DFT results

## a 5-atom Mo cluster on a free monolayer of MoS2, with one top S in 16 missing, lowest form found, unreacted with the surface
rev-vdW-DF2 results
remark: the same calculation in r2SCAN+rVV10 missed its lab check
formation energy per atom with respect to bulk metal: 2.07 eV
cohesive energy per atom of the adsorbed cluster, including its bonding to the surface, vs. free atoms (positive = bound): 4.69 eV

## cluster of 5 Mo atoms on the bare monoclinic HfO₂(1̄11) surface, putative global minimum, unreacted with the surface
DFT (PBEsol) results
remark: the same calculation in r2SCAN+rVV10 missed its lab check
formation energy per atom with respect to bulk metal: 2.46 eV
cohesive energy per atom of the adsorbed cluster, including its bonding to the surface, vs. free atoms (positive = bound): 4.66 eV
fragmentation energy into adsorbed clusters of 3 and 2 atoms: 3.23 eV

## Ru_3/α-cristobalite SiO₂(101), F coverage 4.9 per nm², putative global minimum, unreacted with the surface
rev-vdW-DF2 results
remark: the same calculation in r2SCAN+rVV10 missed its lab check; rests on an intact structure that is metastable against reacting with the surface
formation energy per atom with respect to bulk metal: 4.14 eV
cohesive energy per atom of the adsorbed cluster, including its bonding to the surface, vs. free atoms (positive = bound): 3.02 eV

## 5-atom W cluster on the β-Si₃N₄(101̄0) surface with NH₂ and NH groups at 4.5 and 4.5 per nm², respectively, putative global minimum, unreacted with the surface
rev-vdW-DF2 results
remark: the same calculation in r2SCAN+rVV10 missed its lab check; rests on an intact structure that is metastable against reacting with the surface
formation energy per atom with respect to bulk metal: 3.23 eV
cohesive energy per atom of the adsorbed cluster, including its bonding to the surface, vs. free atoms (positive = bound): 5.51 eV
fragmentation energy into adsorbed clusters of 3 and 2 atoms: 6.31 eV

## cluster of 4 Au atoms on the bare TiN(100) surface, putative global minimum, unreacted with the surface
r2SCAN+rVV10 results
remark: this method missed its lab check; a larger cell may hold a lower, longer shape
formation energy per atom with respect to bulk metal: 0.74 eV
cohesive energy per atom of the adsorbed cluster, including its bonding to the surface, vs. free atoms (positive = bound): 3.08 eV
fragmentation energy into adsorbed clusters of 2 and 2 atoms: 0.84 eV

## Ta_3 supported on non-terminated Si(100) with a p(2×2) buckled-dimer structure, putative global minimum, unreacted with the surface
DFT (PBEsol) results
remark: the same calculation in r2SCAN+rVV10 missed its lab check; an atom lies within the surface; rests on an intact structure that is metastable against reacting with the surface; the flat form isn't level
formation energy per atom with respect to bulk metal: 1.41 eV
cohesive energy per atom of the adsorbed cluster, including its bonding to the surface, vs. free atoms (positive = bound): 7.52 eV

## W_6 on ML 1T-PtSe₂, putative global minimum, unreacted with the surface
r2SCAN+rVV10 results
remark: this method missed its lab check; a larger cell may hold a lower, longer shape; rests on an intact structure that is metastable against reacting with the surface
formation energy per atom with respect to bulk metal: 3.10 eV
cohesive energy per atom of the adsorbed cluster, including its bonding to the surface, vs. free atoms (positive = bound): 5.25 eV
fragmentation energy into adsorbed clusters of 4 and 2 atoms: 6.04 eV
fragmentation energy into adsorbed clusters of 3 and 3 atoms: 5.85 eV

## a 2-atom Rh cluster on bare Ge(100), with buckled dimers (p(2×2)), lowest form found, including any reaction with the surface
DFT (PBEsol) results
remark: the same calculation in r2SCAN+rVV10 missed its lab check; may include a change of the surface itself; an atom lies within the surface; it reacts with the surface, and a lower structure may well be missing
formation energy per atom with respect to bulk metal: 0.16 eV
cohesive energy per atom of the adsorbed cluster, including its bonding to the surface, vs. free atoms (positive = bound): 6.51 eV

## Pd4 cluster on Cu(111), putative global minimum, unreacted with the surface
r2SCAN+rVV10 results
remark: this method missed its lab check; a larger cell may hold a lower, longer shape; this method wrongly makes the bulk metal magnetic
formation energy per atom with respect to bulk metal: 0.51 eV

## supported Ru5 cluster on the bare (101̄0) facet of ZnO in the wurtzite (B4) structure, putative global minimum, unreacted with the surface
rev-vdW-DF2 results
remark: the same calculation in r2SCAN+rVV10 missed its lab check
formation energy per atom with respect to bulk metal: 2.44 eV
cohesive energy per atom of the adsorbed cluster, including its bonding to the surface, vs. free atoms (positive = bound): 4.72 eV

## Pd_4 cluster supported on a WSe₂ monolayer, putative global minimum, unreacted with the surface
r2SCAN+rVV10 results
remark: this method missed its lab check; this method wrongly makes the bulk metal magnetic
formation energy per atom with respect to bulk metal: 1.84 eV